DFT results

Task: estimate the DD-r2SCAN result for a substitutional lanthanum impurity at the zirconium site paired with a vacancy on the oxygen sublattice in monoclinic ZrO2 (in its lowest form at each charge) (remark: not checked against measurements).
Answer: Ω_rel at q = 0 7.6 Å^3

Task: estimate the r2SCAN on HSE06 geometries result for Al on Hf's site next to Ta on Hf's site in HfO2 [Pca21] (charge -1, spin 1/2, about C1 symmetry, nucleus: Hf with 7 O at 2.08 to 2.26 Å, 3.36 Å from the atom with the most spin) (remark: hardly checked against measurements for such a metal; the electron may be partly the host's own; the isotropic part lacks core polarization).
Answer: ¹⁷⁷Hf isotropic hyperfine parameter a_iso 12.2 MHz and ¹⁷⁷Hf dipolar HFC A_dip (A∥ = A_iso + 2A_dip) -0.40 MHz

Task: estimate the RPBE//rev-vdW-DF2 result for the reaction Ni(acac)2* + H* → Ni(acac)* + Hacac* on Ni/Si-terminated NiSi(111) precovered with 2.6 H per nm² (1.54 nm² cell, Hacac: acetylacetone (enol), acac: acetylacetonate) (remark: the layer rearranges into a higher form than its reference, and a lower one may exist; the barrier may be far too high, as the path may not begin at the reactant's lowest pose; only an estimate, as no saddle converged).
Answer: barrier height from the separately adsorbed reactants 1.74 eV

Q: What does DD-PBE0 on HSE06 geometries give for a substitutional calcium impurity at the gallium site paired with the hydrogen interstitial in β-Ga2O3 (charge +1, spin 1/2, on the Ga site with 6 O at a mean 2.00 Å, about C1 symmetry, nucleus: Ca with 6 O at 2.14 to 2.31 Å, part of the defect, 2.31 Å from the atom with the most spin)?
A: The CQ(⁴³Ca) is 4.26 MHz and the ∫(ρ↑ − ρ↓) dV over the atom's Voronoi cell is -0.001 electrons.

Q: What does r2SCAN+rVV10 give for initially bare β-Si3N4(10-10), after replacing 0.8 N per nm² by 3 Br each (1.32 nm² cell) (remark: a rebuilt layer, which a real surface needn't reach)?
A: The vacuum level offset between the modified and unmodified surfaces (modified minus unmodified), referenced to the bulk-like region of the slab is -0.11 eV.

Q: What does r2SCAN give for lithium diffusion via vacancies in Nb [Im-3m, no. 229] (on Nb's site, paired with a vacancy of Nb) (remark: this method missed its lab check on differences between solutes)?
A: The diffusion activation energy at the equilibrium vacancy concentration is 3.18 eV and the activation energy of diffusion at a fixed vacancy concentration is 0.40 eV.

Task: estimate the r2SCAN+rVV10 result for the band of the O-H stretch of OH bonded to Ga and Mo (one mode per cell) at the reacting site before the step O-MoO2Cl* + H2O → O-MoO2(OH)* + HCl (earlier: MoO2Cl2 binds at O-H and loses Cl as HCl) on amorphous InGaZnO4 surface with 6.9 OH groups per nm² (1.2 nm² cell) (remark: such values missed their lab check in r2SCAN+rVV10; one small patch, and a learned potential made the glass).
Answer: vibrational frequency in the harmonic approximation 3806 cm-1, anharmonic vibrational frequency in the Morse approximation 3620 cm-1 and harmonic wavenumber after deuteration (H → D) 2771 cm-1

Task: estimate the PBEsol result for NbN [Fm-3m, no. 225] (under a constant hydrostatic pressure of 4 GPa, in tension along [111], other stresses relaxed, stress and strain counted from the hydrostatic state) (remark: in r2SCAN the structure is unstable, or nearly so, even before it's strained).
Answer: true stress at 12.5% tensile strain 22.1 GPa, true stress at 15% tensile strain 27.2 GPa, true stress at 17.5% tensile strain 34.2 GPa, true stress at 20% tensile strain 42.1 GPa, true stress at 22.5% tensile strain 50.5 GPa and true stress at 25% tensile strain 58.9 GPa